Simulation summary

1. tetragonal MnNiTeO6 (P42nm, tetragonal): r2SCAN+U maximum magnetic moment on an individual atom 2.75 μ_B, magnetization 0.63 T, energy advantage of parallel spin alignment over the best alternative arrangement 11.5 meV per magnetic atom
2. monoclinic CrYSbO6 (C2, monoclinic), double counting: following, kelvin: 600: PBEsol+DMFT at 600 K magnetic-ion share of the DOS at whichever edge of that gap has the smaller share 72 %
3. rhombohedral FeTlO2 (R-3m, rhombohedral): r2SCAN meta-GGA density 9.06 g cm⁻³, cohesive energy per atom 4.25 eV per atom, electronic DOS g(EF) 0.024 per eV per atom
4. sulvanite-type copper niobium sulfide (P-43m, cubic): DFT (PBE) bulk elastic modulus 39 GPa
5. TlZrTe2 (P63/mmc): r2SCAN meta-GGA bulk elastic modulus 35 GPa
6. hexagonal SnCuZr (P63mc, hexagonal): r2SCAN meta-GGA bulk elastic modulus 112 GPa
7. rhombohedral NiZrB2O6 (R-3, rhombohedral): DFT (PBE) magnetic moment per atom 0.0 μ_B/atom
8. Fe3N (P6322): DFT (PBE) density 7.48 g cm⁻³, energy above the convex hull of competing phases 1 meV atom⁻¹, cohesive energy per atom 5.07 eV per atom, electronic DOS g(EF) 0.72 per eV per atom [experimental value: density = 7.36 g/cm³]
9. PaOBrF2 (Pnma): r2SCAN+rVV10 atomic volume 17 Å³ per atom
10. hexagonal Tc2Mo (P63/mmc, hexagonal): r2SCAN meta-GGA atomic volume 15 Å³ per atom
11. monoclinic Ca5Li2B2N6 (C2, monoclinic): r2SCAN meta-GGA atomic volume 13 Å³ per atom
12. trigonal UCu3LiO8 (P3m1, trigonal): r2SCAN meta-GGA formation energy from the elements -1.5 eV per atom